Formula & Space group & System & Theory & Remark & Result \\
\hline
alpha-SnO & P4/nmm & Re on the Sn site, best-case growth conditions for incorporation, μ_Re = 0 eV and μ_Sn = 0 eV with the elemental standard states as zero & r2SCAN+rVV10 with HSE06 band edges & an unsure finite-size correction; not checked against measurements & charge-state +1 formation energy (E$_{F}$ at the VB maximum) 3.65 eV; charge-state 0 formation energy (E$_{F}$ at the VB maximum) 3.68 eV; charge-state -1 formation energy (E$_{F}$ at the VB maximum) 4.76 eV; defect formation enthalpy with the Fermi energy at midgap 3.68 eV \\
3C-SiC & F-43m & Sb on Si's site, in the growth that favours it most, with chemical potentials relative to the elements of 0 eV for Sb and -0.59 eV for Si & r2SCAN with HSE06 band edges & not checked against measurements & charge-state +1 formation energy (E$_{F}$ at the VB maximum) 1.42 eV; defect formation enthalpy with the Fermi energy at midgap 2.53 eV \\